Computed values

the H2O* → OH* + H* step on the (10-15) facet of Ru precovered with 1.2 DMBD per nm² (1.69 nm² cell, dmbd: 2,3-dimethylbutadiene) was studied in harmonic transition-state theory on rev-vdW-DF2 (remark: this method missed its lab check on clean surfaces' barriers), where its log10(kf/s⁻¹) at 200 °C equals 9.5, its log10(kf/s⁻¹) at 300 °C equals 10.1, its log10(kf/s⁻¹) at 400 °C equals 10.5 and its log10 kb (s⁻¹ per site, unit coverages) at 300 °C equals 1.3.